Simulation summary

r²SCAN predicts that Ru on Hf's site in monoclinic HfO2 [P21/c] (net spin 2 μB at charge +2 and 3 μB at charge +1) (remark: a lower electronic state was found; such energies were too low in their lab check) has a vertical optical emission energy, conduction band to defect, charge +2 before capture of 3.25 eV.